{"formula": "Al2O3 on As-terminated GaAs(001)", "case": "model's only Al atom bonded to six O in the amorphous Al2O3 in a stack", "xc": "PBEsol on HSE06 geometries", "remark": "atoms' shifts narrowly missed their lab check; one small model of the interface; the frozen core made Al's shifts 12% off in test molecules", "Al 2p binding energy shift in the initial-state approximation, relative to the average binding energy in the interior of the amorphous Al2O3 [eV]": -0.04}